Calculated properties

compound, symmetry, case, theory, remark, result
Mg2RuH6, Fm-3m, "(331) surface, ending in 2 H (out of MgH3) over MgH (out of MgH3) and Ru, from the bulk band edges", HSE06, -, electron affinity 2.4 eV
tetragonal MgIn2SnAs4(101) slab, I-42m, "terminated by a half layer of Mg, with As beneath, from the bulk band edges", HSE06, -, electron affinity 4.2 eV
wurtz-kesterite Li2ZnSnSe4, -, "N_Se, Wyck. 2a, frac. coords. 0.12 0.18 0.5", r2SCAN with HSE06 band edges, further charges may be stable, N_unpaired (q = 0) 1; N_unpaired (q = -1) 0.00
orthorhombic AgF2(100) slab, -, "terminated by a half layer of Ag, with F beneath, from the bulk band edges", r2SCAN, -, electron affinity 6.6 eV
orthorhombic Zn2AlO2N, Cmc21, "Si_Al, host decomposition products as atomic reservoirs", r2SCAN with HSE06 band edges, -, defect formation energy at the valence band maximum (q = +1) -2.10 eV; defect formation energy at the valence band maximum (q = 0) 1.16 eV
orthorhombic BaGeO3, -, Sb_Ge, r2SCAN with HSE06 band edges, -, "zero-phonon line (ZPL) for hole capture at q = 0 3.50 eV; dFC (hole capture, initial charge state 0) 1.88 eV; ⟨ħω⟩ (h⁺ capture, initial q = 0) 47 meV; S (Huang–Rhys, lower bound) for h⁺ capture at q = 0 40.1; ΔEb (classical, nonradiative hole capture, q = 0) 0.35 eV; luminescence band maximum for radiative capture of a hole by the defect with charge 0 1.62 eV"
monoclinic Dy2O3, C2/m, "Mg_Dy, on the 4i (0.47, 0, 0.19) site", r2SCAN with HSE06 band edges, -, emission FWHM at 300 K for electron capture in charge state 0 0.63 eV
SrAl2O4, P63, "Si on Al's site, site 6c at 0.02 0.34 0.7", HSE06, further charges may be stable, trap level Et − Ev (+/-) 5.67 eV; trap depth Ec − Et (+/-) 0.16 eV
diamond-cubic Ge, Fd-3m, P on Ge's site next to interstitial H, HSE06, at or just beyond a band edge in HSE06, trap level Et − Ev (2+/0) -0.09 eV; trap depth Ec − Et (2+/0) 0.84 eV
Li2In, Cmcm, "(010) surface, ending in LiIn over LiIn", r2SCAN, -, workfunction 3.6 eV
hexagonal K5AuP2, P63/mmc, Er_Au, r2SCAN+rVV10 with HSE06 band edges, -, number of unpaired electrons outside 4f shells in charge state +1 1; number of unpaired electrons outside 4f shells in charge state 0 0.00
spinel Ni2GeO4, -, -, r2SCAN+U, -, E_form -1.6 eV per atom
rhombohedral BiSiSe3, R-3, "O_Se, growth conditions most conducive to defect formation", r2SCAN+rVV10 with HSE06 band edges, further charges may be stable, defect formation energy at mid-gap 2.00 eV
corundum (Al2O3), -, Ni_i, r2SCAN with HSE06 band edges, -, N_unpaired (q = +4) 0.00; N_unpaired (q = +3) 1; N_unpaired (q = +2) 2; N_unpaired (q = +1) 1; N_unpaired (q = 0) 0.00; N_unpaired (q = -2) 0.00
TiNb3O6, R-3, "N on O's site, site 18f at 0.03 0.21 0.67, in the growth that favours it most", r2SCAN with HSE06 band edges, -, defect formation energy at the valence band maximum (q = 0) 1.44 eV; defect formation energy at the valence band maximum (q = -1) 1.55 eV
trigonal Ba3CoNb2O9(01-12) slab, P-3m1, "terminated by a half layer of O, with BaNbO beneath", r2SCAN+U, -, direction-averaged surface stress (tensile positive) 0.8 N/m
monoclinic Sr4Cu2O7, P21/c, H_i, r2SCAN with HSE06 band edges, -, trap level Et − Ev (+/0) 1.51 eV; trap depth Ec − Et (+/0) 0.66 eV
tetragonal ordered Cd0.75Zn0.25Te(001) slab, I-42m, "terminated by a half layer of Cd, with 2 Te beneath, from the bulk band edges", HSE06, -, ionization energy 5.5 eV
YScO3, Ibca, "N on O's site, site 16f at 0.12 0.11 0.16, in the growth that favours it most", r2SCAN with HSE06 band edges, -, defect formation energy at mid-gap 1.76 eV
tetragonal LaRh2Ge2(001) slab, I4/mmm, "terminated by a half layer of La, with Ge beneath", r2SCAN, -, workfunction 2.1 eV
BaLaPd4Sn2, P-6m2, "(0001) surface, ending in Pd over Sn and, on the other side, ending in Ba over Pd", r2SCAN, -, mean E_surf 0.81 J/m^2; mean tensile surface stress τ (in-plane average) 0.0 N/m
monoclinic Ga2O3, -, Al_Ga-O_i complex, HSE06, the host may rearrange around Al_Ga–O_i(+2), binding energy for Fermi level at the host's own trapped hole's level (positive means attraction) 0.24 eV
RTP (RbTiO(PO4)), -, "Vac_Rb, Wyck. 4a, frac. coords. 0.11 0.19 0", HSE06, -, trap level Et − Ev (+/-) 1.26 eV; trap depth Ec − Et (+/-) 3.53 eV
CaMg2Sb2, P-3m1, "(10-12) surface, ending in half a plane of Ca over Mg", r2SCAN+rVV10, -, surface energy per unit area 0.7 J/m^2